Simulation summary

Calculations on AlB₃P₃As (#6) with rSCAN yield a hole effective mass m_h* harmonically averaged over directions of 0.356 mₑ.